{"formula": "amorphous InGaZnO4 with an areal OH density of 6.9 groups/nm²", "case": "reaction O-SiH2(NHtBu)* + H2O → O-SiH2(OH)* + tBuNH2 (co-reactant's ligand exchange; following O-H* + SiH2(NHtBu)2 → O-SiH2(NHtBu)* + tBuNH2; the grafted Si is bonded to one O of the surface), surface supercell of 1.16 nm²", "xc": "transition-state theory on rev-vdW-DF2//r2SCAN+rVV10", "remark": "r2SCAN+rVV10 missed its lab check on barriers; one patch of a glass that a learned potential made", "log10 of the rate constant of crossing the barrier in s⁻¹ (from the adsorbed state, 300 °C)": 9.1, "log10 of the rate constant of crossing the barrier in s⁻¹ (from the adsorbed state, 400 °C)": 9.6}
{"formula": "gas-phase reaction Zr(iPr)4 → ZrH(iPr)3 + propene", "xc": "ωB97M(2)//PBE0-D3(BJ)", "remark": "not checked against measurements", "reaction enthalpy at 298 K [kJ/mol]": 99.2}
{"formula": "fcc Ir(111) with 3.9 × 10¹⁴ O atoms/cm², randomly deposited and annealed", "case": "mean over 2 configurations, 102 Å² surface unit cell", "xc": "r2SCAN + Boltzmann transport", "remark": "this method missed its lab check", "diffuseness 1 - p of electron scattering (share of drift momentum lost, 0 if specular)": 0.917, "added resistivity times thickness per surface of a thick film [μΩ cm nm]": 5.38}
{"formula": "dissociation of adsorbed Ru(cyclo[C(CHCH3)CHCHCHCHCH])(CH2CHCHCH2) into Ru(CH2CHCHCH2)* and cyclo[C(CHCH3)CHCHCHCHCH]* on Ru(10-11)", "xc": "harmonic transition-state theory on r2SCAN+rVV10//rev-vdW-DF2", "remark": "the same calculation in rev-vdW-DF2 missed its lab check on barriers; no saddle, and the path may rise further", "log10 of the backward rate constant in s⁻¹ (300 °C, per site at unit coverages)": 8.4}
{"formula": "gaseous Mo(NtBu)2H2", "case": "name: bis(tert-butylimido)dihydridomolybdenum", "xc": "binary-encounter-Bethe (BEB) theory on Hartree-Fock orbitals with an ωB97M-V threshold", "remark": "not checked against measurements; Hartree-Fock's electronic state may differ from DFT's", "electron-impact ionization rate coefficient (Maxwellian electrons, kT = 2 eV) [m³/s]": 5.6e-16, "electron-impact ionization rate coefficient (Maxwellian electrons, kT = 3 eV) [m³/s]": 4.8e-15, "electron-impact ionization rate coefficient (Maxwellian electrons, kT = 5 eV) [m³/s]": 3.4e-14, "electron-impact ionization rate coefficient (Maxwellian electrons, kT = 10 eV) [m³/s]": 1.9e-13}
{"formula": "gas-phase reaction AlMe2(NHMe) → AlHMe2 + HN=CH2", "xc": "transition-state theory on PBE0-D3(BJ)", "remark": "not checked against measurements; the saddle lies below the separated products", "log10 of the high-pressure rate constant in s⁻¹ (200 °C)": -5.7, "log10 of the high-pressure rate constant in s⁻¹ (300 °C)": -2.4, "log10 of the high-pressure rate constant in s⁻¹ (400 °C)": -0.1}
{"formula": "gas-phase dissociation InCl(NEtMe) → In(NEtMe) + Cl", "xc": "r2SCAN-D4//ωB97X-D3(BJ)", "remark": "not checked against measurements", "bond dissociation energy at 0 K [eV]": 2.64}
{"formula": "production of OH⁻ plus CF3CH2 by dissociative attachment of a free electron to vapor-phase CF3CH2OH", "case": "parent molecule: 2,2,2-trifluoroethanol", "xc": "r2SCAN-D4//ωB97X-D3(BJ)", "remark": "not checked against measurements", "thermochemical threshold energy at 0 K [eV]": 2.13}